First-principles data

r²SCAN ΔSCF on HSE06 geometries run on amorphous Al2O3 on amorphous InGaZnO4, O atom (bonded to 2 Ga at 1.82 Å and 1 Zn at 1.92 Å; 3.0 Å from the defect's centre; 2.5 Å into the amorphous InGaZnO4 from the interface) at an O vacancy with added S (charge 0; 2.6 Å into the amorphous InGaZnO4 from the interface) in a stack (remark: atoms' shifts narrowly missed their lab check; one small model of the interface) finished: O 1s core-level shift relative to the same atom in the defect-free structure = -0.10 eV
HSE06 ΔSCF run on (100)-oriented orthorhombic Hf₀.₅Zr₀.₅O₂ on amorphous SiO₂, O atom (bonded to 2 Hf at 2.08 to 2.17 Å and 1 Zr at 2.12 Å; 2.7 Å from the defect's centre; 1.9 Å into the orthorhombic Hf0.5Zr0.5O2 from the interface) at an O vacancy with added 2 F (charge 0; at the interface) in a stack (remark: atoms' shifts narrowly missed their lab check; one small model of the interface; the alloy is an ordered stand-in) finished: ΔEB(O 1s) relative to the mean defect-free o-Hf₀.₅Zr₀.₅O₂ line = 0.00 eV
HSE06 ΔSCF on r²SCAN geometries run on monoclinic HfO₂ (space group P2₁/c), calcium–hydrogen complex (Ca_Hf–Hᵢ), charge -1, atom: O with 3 Hf at 2.09 to 2.20 Å and 1 Ca at 2.29 Å, 2.3 Å from the defect (remark: such values missed their lab check) finished: O 1s XPS chemical shift vs. the equivalent site in the defect-free crystal = -0.68 eV, ΔEB(O 1s) relative to the perfect-crystal O site average = -0.42 eV
PBEsol ΔSCF on r²SCAN+rVV10 geometries run on adsorbate-free Al (111) facet, O atom (bonded to 3 Al of the surface) of reacted RuO4 (split into O3Ru (on Al) and O (on Al)), coverage 0.91 × 10¹⁴ cm⁻² (remark: not checked against measurements; other products may be lower) finished: ΔBE(O 1s) vs. O bonded to Ru in RuO₄(g) (adsorbate-free surface work function Φ added) = -4.08 eV
r²SCAN ΔSCF run on amorphous indium gallium zinc oxide with an atomic ratio of In:Ga:Zn = 1:3:6, O atom (neighbours Ga at 1.93 Å (which has 4 O), Zn at 1.97 Å (4 O), Zn at 1.99 Å (3 O), In at 2.16 Å (5 O); 2.54 Å from the defect) at an O vacancy (charge +2; the missing O was bonded to 1 Ga and 3 Zn; nearest metals Zn at 2.0 Å, Zn at 2.5 Å, Zn at 2.8 Å, Zn at 2.8 Å and Ga at 3.0 Å) (remark: not checked against measurements; a learned potential made the glass; includes a lasting rearrangement of the glass; without the cell's charged background, about 0.2 eV higher per unit of positive charge) finished: O 1s core-level binding energy shift relative to the O average in the defect-free film = 1.16 eV
PBEsol ΔSCF on r²SCAN geometries run on amorphous Al₂O₃ sandwiched between TiN(001) electrodes, added O atom (bonded to 6 Ti at 2.16 to 2.21 Å; 4.2 Å into the electrode from the electrode's outer plane) at O on N's site (4.2 Å into the electrode from the electrode's outer plane) in a stack (remark: atoms' shifts narrowly missed their lab check; one small model of the interface; the stack has a lower, rebuilt form; the shift's zero is unsure by a few tenths of an eV; includes this model's interface dipole) finished: O 1s CLS vs. the mean BE 3–5.5 Å from the metal in defect-free a-Al₂O₃ = -1.08 eV, O 1s ΔBE, initial-state part (ref. mean line 3–5.5 Å from the metal in defect-free a-Al₂O₃) = 0.77 eV, final-state component of the O 1s CLS vs. the mean line in defect-free a-Al₂O₃ at 3–5.5 Å from the metal = -1.85 eV
r²SCAN ΔSCF run on Ga-Zn-O in the amorphous phase (Ga:Zn at. ratio 1:2), O atom (neighbours Ga at 1.80 Å (which has 4 O), Ga at 1.89 Å (4 O), Zn at 1.98 Å (4 O)), sample 3, generated by quenching, no defect introduced (remark: not checked against measurements; a learned potential made the glass) finished: O 1s core-level binding energy shift relative to the O average in the defect-free film = 0.04 eV
r²SCAN ΔSCF on HSE06 geometries run on (001)-oriented monoclinic HfO₂ on amorphous SiO₂, O atom (bonded to 1 Si at 1.62 Å and 2 Hf at 2.08 to 2.52 Å; 2.8 Å from the defect's centre; 0.2 Å into the monoclinic HfO2 from the interface) at an O vacancy (charge -1; spin moment 1 μB; 0.6 Å into the amorphous SiO2 from the interface) in a stack (remark: atoms' shifts narrowly missed their lab check; one small model of the interface; the mean of any spin-split line) finished: O 1s core-level shift relative to the same atom in the defect-free structure = -0.46 eV
r²SCAN ΔSCF run on corundum (Al₂O₃), carbon–zirconium complex (C_O–Zr_Al), charge +1, atom: O with 3 Al at 1.81 to 2.11 Å and 1 Zr at 1.98 Å, 2.0 Å from the defect (remark: such values missed their lab check) finished: O 1s core-level binding energy shift from the defect-free crystal = 0.20 eV, O 1s initial-state CLS vs. defect-free bulk = 0.49 eV, final-state term of the O 1s CLS (referenced to the defect-free bulk) = -0.29 eV
PBEsol ΔSCF on r²SCAN+rVV10 geometries run on adsorbate-free Cu (111) facet, O atom (bonded to C, and to 3 Cu of the surface) of intact adsorbed OCH3, coverage 1.14 × 10¹⁴ cm⁻² (remark: not checked against measurements) finished: XPS chemical shift of O 1s vs. O bonded to 2 H in H₂O(g) (adsorbate-free surface work function added) = -3.84 eV
LAK ΔSCF on r²SCAN geometries run on amorphous indium gallium zinc oxide with an atomic ratio of In:Ga:Zn = 3:2:1, O atom (of a hydroxyl; neighbours Ga at 1.98 Å (which has 4 O), In at 2.17 Å (6 O); H at 0.978 Å; 0.98 Å from the defect) at interstitial H (charge -1; as a hydroxyl; nearest metals Ga at 2.4 Å, In at 2.5 Å, In at 2.8 Å, In at 3.0 Å and In at 3.6 Å) (remark: a learned potential made the glass; it may ionize in a larger cell; metals trap two of the electrons, and in HSE06 such forms are almost never as stable as charge +1; without the cell's charged background, about 0.2 eV higher per unit of positive charge) finished: O 1s core-level binding energy shift relative to the O average in the defect-free film = 2.14 eV
r²SCAN ΔSCF on HSE06 geometries run on amorphous-Al₂O₃/bixbyite-In₂O₃(001) stack, O atom (bonded to 1 Al at 1.74 Å and 2 In at 2.08 to 2.20 Å; 3.1 Å from the defect's centre; 0.1 Å into the bixbyite In2O3 from the interface) at an O vacancy with added F (charge +1; 1.4 Å into the amorphous Al2O3 from the interface) in a stack (remark: atoms' shifts narrowly missed their lab check; one small model of the interface) finished: O 1s core-level shift relative to the same atom in the defect-free structure = 0.74 eV